Calculated properties

Si(111):H with one H per top Si, etch step (*Si)GeI3 + HCl(g) → *SiH + GeI3Cl(g) (HCl breaking the last Ge-Si back bond), cell area 1.15 nm² by rev-vdW-DF2//r2SCAN+rVV10 (remark: not checked against measurements) -> adsorption energy before reaction (negative if bound) -0.24 eV, energy change of reaction, separated reactants to products after desorption 0.18 eV, ΔE from separated reactants to adsorbed products, prior to desorption -0.09 eV, E_des(product) 0.27 eV